DFT results

Mg ZIF with CH3 at position 2 and Br at 4 and 5 by PBE-D4 → bulk modulus of elasticity 8.46 GPa, static dielectric constant 2.45, Di 9.60 Å
TON-type SiO2 with 8 CF2 bridges by r²SCAN-D4 → bulk modulus of elasticity 48.2 GPa, BE of H2O 35.1 kJ mol⁻¹